Calculations on the intermediate in the aqueous cleavage of the Si-C bond of Si(OH)3-C2H5 (a cluster model of a low-k film, as made or after a plasma) by OH⁻ (3 further explicit waters, etchant at 1 mol/L, associative path; at this point: adduct) with ωB97M-V/SMD//B3LYP-D4 yield a Wiberg bond order (WBO) of the silicon–carbon bond to the leaving group of 0.74, an IAO charge on the central Si atom of 1.76 e and an IAO partial charge of the leaving carbon atom of -0.71 e.

With DFT (r2SCAN), we obtain for an H on metal at an O vacancy holding one H (charge +1) in amorphous gallium zinc oxide with an atomic Ga:Zn ratio of 1:2 (remark: such values missed their lab check, which had only other elements; a learned potential made the glass; some sites include a lasting rearrangement of the glass) an absolute ²H quadrupole coupling constant C_Q, averaged over 5 sites of 0.070 MHz, a ²H nuclear quadrupole coupling constant C_Q (absolute value, minimum over 5 sites) of 0.056 MHz, a magnitude of the ²H NQCC C_Q, highest of 5 sites of 0.083 MHz and a standard deviation (1σ) of the magnitude of the ²H quadrupolar coupling constant C_Q over 5 sites of 0.012 MHz.

With r2SCAN+rVV10 on rescaled rev-vdW-DF2 geometries, we obtain for Ag substituting for one Ir atom at a depth of 2.2 Å in Ir(111) (remark: the same calculation in rev-vdW-DF2 missed its lab check on pure metals) a substitution energy of Ag for Ir relative to bulk Ag and bulk Ir of 1.48 eV and a ΔE<sub>seg</sub> (this site minus the equivalent site at 4.4 Å depth) of -0.12 eV.

With r2SCAN+rVV10, we obtain for the reaction O-H* + Ru(EtCp)2 → O-Ru(EtCp)* + EtCpH (Ru(EtCp)2 = bis(ethylcyclopentadienyl)ruthenium) at a full inhibitor layer of (dimethylamino)trimethylsilane (bound by SiMe3(NMe2) + H* → SiC3H9* + C2H7N; 2.7 per nm²), less one molecule per cell, on amorphous Al<sub>2</sub>O<sub>3</sub> with 7.2 OH/nm² (1.11 nm² of surface per supercell) (remark: not checked against measurements; one patch of a glass that a learned potential made; the slab has a lower form) an adsorbed-product state energy with respect to the isolated reactants of 0.61 eV and a reaction energy between isolated reactants and isolated products of 2.04 eV.